DFT results

crystal & space group & system & functional & remark & total magnetic moment per atom [μB/atom] \\
\hline
CoCuO$_{3}$(11$\bar{2}$0) surface & R$\bar{3}$, #148 & 7.2 Å film & HSE06 hybrid DFT & - & 0.27 \\
CrPd$_{8}$ & I4/mmm, #139 & - & SOGGA & not the ground state & 0.25 \\
WCo2Pt & I-4m2 & (100) surface, 9.1 Å film & DFT-LDA & - & 0.41 \\
ScCoPdAl & F-43m & (110) surface, 6.5 Å film & DFT (PBEsol) & - & 0.01 \\
TlCoCl$_{3}$ & P6$_{3}$/mmc, #194 & - & r2SCAN meta-GGA & - & 0.60 \\
double perovskite Sr$_{2}$CuOsO$_{6}$ & - & - & DFT (PBEsol) & - & 0.10 \\
MnNiSn & F$\bar{4}$3m, #216 & - & r2SCAN meta-GGA & - & 1.24 \\
IrCo & P-6m2 & (11-20) surface, 6.6 Å film & r2SCAN meta-GGA & - & 1.37 \\
FeCo$_{4}$Ni$_{2}$(11$\bar{2}$0) surface & R3m, #160 & 3.7 Å film & r2SCAN meta-GGA & - & 1.81 \\
Al$_{2}$VO$_{5}$(001) surface & Cmcm, #63 & 14.3 Å film & r2SCAN meta-GGA & - & 0.12 \\
Co3Pt4Ni2 & - & (100) film, about 8 Å thick (on the ordered crystal's own axes) & HSE06 hybrid DFT & - & 1.13 \\
Mn$_{2}$ZrSe$_{4}$ & P$\bar{1}$, #2 & - & r2SCAN meta-GGA & - & 1.40 \\
Ti$_{6}$Al$_{2}$C(111) surface & Fm$\bar{3}$m, #225 & 18.9 Å film & BEEF-vdW & - & 0.22 \\
CrAlF$_{6}$(11$\bar{2}$0) surface & R$\bar{3}$, #148 & 9.9 Å film & DFT (PBEsol) & - & 0.38 \\
Pd$_{4}$NiPt & P1, #1 & - & r2SCAN meta-GGA & - & 0.45 \\
NiC$_{4}$N$_{2}$H$_{8}$O$_{4}$ & C2/m, #12 & isolated sheet, 2 layers & HSE06 hybrid DFT & - & 0.11 \\